First-principles data

At the transition-state theory on HSE06-D3(BJ)//r2SCAN+rVV10 with a ωB97M-V cluster correction level, the etch step (*Si)2SiBr2 + H2O(g) → (*Si)SiBr2(OH) + *SiH (H2O breaking the Si-Si back bond; once the site has reacted with 1 Br2) on Br-terminated Si(100)-(2×1) (one Br per dimer atom) (1.18 nm² surface cell) (remark: r2SCAN+rVV10 missed its lab check on barriers; includes the strain of a crowded layer; one ligand starts as a bridge to another atom; other bonds change too) shows a decadic logarithm of the barrier-crossing frequency per vacant site in s⁻¹ from the gas at 1 Torr and 25 °C of -4.5, a decadic logarithm of the barrier-crossing frequency per vacant site in s⁻¹ from the gas at 1 Torr and 250 °C of -2.2, a decadic logarithm of the barrier-crossing frequency per vacant site in s⁻¹ from the gas at 1 Torr and 600 °C of -0.8, a common logarithm of the rate coefficient in s⁻¹ for crossing the barrier from the adsorbed state at 25 °C of 2.1 and a common logarithm of the rate coefficient in s⁻¹ for crossing the barrier from the adsorbed state at 250 °C of 5.4.